Compound  Space group  System  measured  Theory  E_form [eV per atom]
In₂Pd₃Ce  Pnma, #62  -  -  DFT (r2SCAN)  -0.8
Zn₈Ge₄Si₄AsP₁₅  P1, #1  -  -  r2SCANh  -0.4
CdO  Fm-3m  -  formation enthalpy -1.338 eV/atom (monteponite)  hybrid DFT (HSE06)  -1.0
α-MnMoO4-type CrVO4  C2/m  -  -  hybrid DFT (HSE06)  -2.4
Pb3TeSe2  P-3m1  -  -  vdW-DF3-opt2  -0.5
Y₂CTe  R3̄m, #166  -  -  DFT (r2SCAN)  -1.1
GaNiEr₃S₇  P6₃, #173  -  -  r2SCAN+rVV10  -1.8
TaP₂  C2/m, #12  -  -  DFT (r2SCAN)  -0.7
Ge₄TeSe₃  Pmn2₁, #31  -  -  r2SCAN+rVV10  -0.1
LaTeS  P4/nmm, #129  NM calculation  -  r2SCAN+rVV10  -1.9
HfZnN₂  Pna2₁, #33  -  -  DFT (r2SCAN)  -1.1
cristobalite-type BAsO4  I-4  -  -  r2SCAN+rVV10  -1.8
YZr2Ga  P4/mmm  -  -  DFT (r2SCAN)  -0.2
RuMo₂P  C2/m, #12  -  -  DFT (r2SCAN)  -0.3
NiHf₅Sb₃  P6₃/mcm, #193  -  -  r2SCAN+rVV10  -0.6
Hf₄Y₁₆N₂₀F  P4̄, #81  NM calculation  -  DFT (r2SCAN)  -2.0